DFT results

| crystal | symmetry | system | method | DOS within ~0.4 eV of EF [states/eV per atom] |
|---|---|---|---|---|
| La3CuAl3Si2 | P31m | Ga substituting for Si, 1 in 6 | r²SCAN | 0.453 |